1. intermetallic Mn2Ga3 (P-3m1), biaxially strained by -1.2% in the (0001) plane: GGA-PBEsol average volume per atom 14.0 Å³ per atom
2. Cd6TeS5 (P31m): PET-OMat-S+D3(BJ) (machine-learned potential) B0 54 GPa